Computed values

Compound, Method, Result
Co(0001) with adsorbed CH3CH(CH)NC(CH3)O, rev-vdW-DF2, "shortest C-Co distance (adsorbate C, surface Co) 1.94 angstrom; shortest N-Co distance (adsorbate N, surface Co) 1.94 angstrom; shortest O-Co distance (adsorbate O, surface Co) 1.95 angstrom; r_max(C–C), adsorbate-internal bonds 1.54 angstrom; largest C-N bond length inside the adsorbate 1.48 angstrom; length of the C–O bond in the adsorbed state 1.29 angstrom"
CCCCC(ads) on CoSi(100) with Co/Si termination, rev-vdW-DF2, "shortest C-Co distance (adsorbate C, surface Co) 1.80 angstrom; shortest C-Si distance (adsorbate C, surface Si) 1.81 angstrom; r_max(C–C), adsorbate-internal bonds 1.46 angstrom"
C2H4 adsorbed on Si-terminated CoSi2(111), rev-vdW-DF2, "shortest C-Co distance (adsorbate C, surface Co) 2.10 angstrom; shortest C-Si distance (adsorbate C, surface Si) 2.15 angstrom; length of the C–H bond in the adsorbed state 1.10 angstrom; C–C bond distance in the adsorbate 1.50 angstrom"
CH3N(CH2)CH2CN(CH)CH3 adsorbed on Al/Co-terminated CoAl(110), rev-vdW-DF2, "shortest C-Co distance (adsorbate C, surface Co) 1.81 angstrom; shortest N-Al distance (adsorbate N, surface Al) 2.08 angstrom; largest C-N bond length inside the adsorbate 1.51 angstrom; C–C bond distance in the adsorbate 1.51 angstrom"